Calculated properties

Within the free ion's multiplets, rhombohedral EuNaS2 (R-3m) is found to have a free f ion's effective moment at 300 K of 3.1 μB.
Within the free ion's multiplets, rhombohedral Gd4KN3O2 (R-3m) is found to have a free f ion's effective moment at 300 K of 7.9 μB.
Within the free ion's multiplets, cubic EuIK2O6 (Fm-3m) is found to have a free f ion's effective moment at 300 K of 3.1 μB.
Within the free ion's multiplets, UB4 (P4/mbm) is found to have a free f ion's effective moment at 300 K of 3.8 μB.
tetragonal Al4Au3U (P4/mmm) was studied in the free ion's multiplets, where its free f ion's effective moment at 300 K equals 3.8 μB.
Yb2CH2 (P-3m1) was studied in the free ion's multiplets, where its free f ion's effective moment at 300 K equals 4.5 μB.
orthorhombic CeGa8Rb (Cmmm) was studied in the free ion's multiplets, where its free f ion's effective moment at 300 K equals 2.6 μB.
trigonal As3CeLa2 (P-3m1) was studied in the free ion's multiplets, where its free f ion's effective moment at 300 K equals 2.6 μB.
cubic Br6Cs2EuNa (Fm-3m) was studied in the free ion's multiplets, where its free f ion's effective moment at 300 K equals 3.1 μB.